First-principles data

HSE06+D3(BJ) predicts that the S<sub>Sn</sub><sup>0</sup> defect (site 1 of 3) in TiSn<sub>3</sub>NbS<sub>10</sub> [P3m1] (45-site supercell) has a D(E) averaged from about 0.4 eV below to about 0.4 eV above E<sub>F</sub> of 0.170 states/eV per atom. r²SCAN gives TlPO<sub>3</sub>(001) surface [P2<sub>1</sub>/c] (d<sub>slab</sub> = 18.1 Å) an electron affinity χ of 2.49 eV. SevenNet-0 (machine-learned potential) predicts that Sr<sub>2</sub>Ni<sub>2</sub>SnGe<sub>3</sub> [Cm] has a Debye temperature from elastic wave velocities of 208.9 K. SevenNet-l3i5 (machine-learned potential) gives the V<sub>O</sub><sup>0</sup> defect (3-fold site) in PdAgO<sub>3</sub> [Cmmm] (30-atom host supercell, chemical potentials taken from the elemental phases) a formation energy E<sub>f</sub> of 0.81 eV. vdW-DF3-opt1 gives Ga<sub>2</sub>AlB<sub>2</sub>As<sub>5</sub> [R3m] a theoretical E<sub>gap</sub> (HOMO-LUMO) of 0.169 eV. HSE predicts that the Pt<sub>Cu</sub> defect (6-fold site) in LaCu<sub>7</sub>O<sub>12</sub> [Im-3] (1 of 14 replaced) (remark: doubtful: it includes the strain energy of another functional's geometry) has a ΔE<sub>sub</sub> of -1.96 eV. optB88-vdW predicts that HfNbMn<sub>2</sub>(110) surface [Fm-3m] (d<sub>slab</sub> = 4.3 Å) (remark: doubtful: it includes the strain energy of another functional's geometry) has a specific surface energy of 2.40 J m⁻². r2SCAN+rVV10 predicts that the V<sub>Pb</sub><sup>0</sup> defect in K<sub>2</sub>PbSeTe [P2<sub>1</sub>/m] (40-atom host supercell, chemical potentials taken from the elemental phases) has a formation energy E<sub>f</sub> of 2.72 eV. r²SCAN gives the (100) surface of LuVO3 [Pnma] (11.1 Å film) (remark: doubtful: the result may have an error that comes from the set-up or the analysis) a maximum spin magnetic moment on a single atom of 1.611 μ_B. r2SCANh predicts that Hf3SnO8 [P2] has a theoretical max. energy gap near E<sub>F</sub> of 5.313 eV and a theoretical E<sub>gap</sub> (HOMO-LUMO) of 5.313 eV. HISS gives TaCo<sub>3</sub>(100) surface [I4/mmm] (d<sub>slab</sub> = 3.6 Å) (remark: doubtful: it includes the strain energy of another functional's geometry) a specific surface energy of 1.78 J m⁻². vdW-DF3-opt2 predicts that the (11-20) surface of SrHOCl [P63mc] (10.3 Å film) has a theoretical band gap of 4.06 eV. EV93 predicts that the (010) surface of Cd₃SSeTe [Cc, No. 9] (11.3 Å slab) has an E<sub>vac</sub> − E<sub>VBM</sub> of 5.23 eV. HSEsol gives InCdTiCl<sub>6</sub>(11-20) surface [P312] (d<sub>slab</sub> = 6.6 Å) a theoretical band gap of 2.84 eV. TASK predicts that Ho2O3 [P-3m1] (remark: not the ground state) has a theoretical band gap of 1.57 eV. Experiment gives Ho2O3 (Ia-3) a band gap of 5.3 eV. r²SCAN predicts that PtCuAl<sub>2</sub> [Fm-3m] has a D(E) averaged from about 0.4 eV below to about 0.4 eV above E<sub>F</sub> of 0.202 states/eV per atom.